Simulation summary

[r2SCAN meta-GGA] MgCd3S2Se2 in #42: static dielectric constant = 9
[SevenNet-0 (machine-learned potential)] Ba8Ni3Pt in #166: ΔH_f = -0.1 eV/atom
[r2SCAN meta-GGA] TaW2Ga in P4/mmm: calculated density = 15.97 g cm⁻³, average distance from each atom to its closest neighbor = 2.720 Å, lattice parameter a = 3.342 Å, lattice parameter c = 5.756 Å, mean distance between the tungsten site and the 14 closest atoms = 2.948 Å
[rev-vdW-DF2] ZrRuAuZn in #47: ΔH_f = -0.4 eV/atom
[DFT (PBEsol)] AgNaSn2I6 in R3: Debye temperature Θ_D from the average sound velocity = 106.1 K
[r²SCAN+SOC] VWAl in #63: DOS within ~0.2 eV of E_F = 0.405 states/eV per atom
[WC] MgCd3S3Se in #156: average volume per atom = 25 Å^3/atom
[DFT (PBEsol)] YHfZr2 in #65: DOS within ~0.2 eV of E_F = 1.446 states/eV per atom, average band velocity magnitude at E_F = 3.926 10⁵ m/s, G_Hill = 35.70 GPa, VRH Young's modulus = 93.40 GPa, intraband plasma frequency ω_p (isotropic average) = 5.553 eV, orientationally averaged ρλ figure of merit = 7.094 10⁻¹⁶ Ω m²